{"formula": "low-density amorphous InGaZnO₄ (5.24 g/cm³)", "case": "O atom (bonded to 2 In and 1 Zn; to 1 In and 2 Zn without the defect; 2.77 Å from the defect) at an O vacancy holding one H (charge -1; as H on metal; the missing O was bonded to 1 In and 2 Zn; nearest metals In at 1.7 Å, Zn at 1.8 Å, Zn at 1.9 Å, Zn at 2.5 Å and Zn at 3.2 Å)", "xc": "HSE06 on r2SCAN geometries", "remark": "such values missed their lab check; a learned potential made the glass; metals trap two of the electrons, and in HSE06 such forms are almost never as stable as charge +1", "oxygen-17 quadrupolar coupling C_Q [MHz]": 6.26}
{"formula": "amorphous In-Ga-Zn oxide (In:Ga:Zn = 5:1:3)", "case": "O atom (bonded to 3 In and 1 Zn at 1.92 to 2.48 Å), defect-free, quenched sample 2", "xc": "HSE06 on r2SCAN geometries", "remark": "such values missed their lab check; a learned potential made the glass", "oxygen-17 quadrupolar coupling C_Q [MHz]": 2.95}
{"formula": "non-crystalline In–Ga–Zn oxide with [In]:[Ga]:[Zn] = 1:1:4", "case": "O atom (bonded to 1 In, 1 Ga and 2 Zn; 2.94 Å from the defect) at interstitial H (charge -1; as H on metal; nearest metals In at 1.8 Å, Ga at 2.4 Å, Zn at 2.6 Å, Zn at 2.7 Å and Ga at 3.3 Å)", "xc": "HSE06 on r2SCAN geometries", "remark": "such values missed their lab check; a learned potential made the glass; usually not the lowest form at this charge; the sign means little, as η is near 1", "oxygen-17 quadrupolar coupling C_Q [MHz]": 2.93}